crystal & space group & case & theory & theoretical gap between filled and empty levels [eV] \\
\hline
SrSnGe & P3m1 & - & rev-vdW-DF2 & 0.000 \\
Cu$_2$HgGeS$_2$Se$_2$ & C2 & - & DFT (r2SCAN) & 0.062 \\
WMo$_2$S$_5$Te & P3m1 & selenium-for-tellurium substitution, 1 in every 7 substituted & DFT (LDA) & 0.132 \\
GaAl$_5$As$_4$Sb$_2$ & P3m1 & lead-for-aluminum substitution (site 2 of 5), 1 in every 20 substituted & revPBE0 & 0.000 \\